Calculations on the (010) surface of Ni3Sn2Sb2 [Cm] (4.0 Å film) with MACE-MPA-0 (machine-learned potential) yield an E_surf of 0.8 J/m^2.
Calculations on the PdNiCu2(10-10) surface [R-3m] (6.0-Å-thick slab) with WC (remark: doubtful: it includes the strain energy of another functional's geometry) yield an E_surf of 2.3 J/m^2.
With DFT-r2SCAN, we obtain for the CaZn2Sb2(10-11) surface [P-3m1] (10.2-Å-thick slab) an E_surf of 0.4 J/m^2.
Calculations on the (110) surface of VTiSi4 [F222] (4.0 Å film) with SevenNet-l3i5 (machine-learned potential) yield an E_surf of 1.7 J/m^2.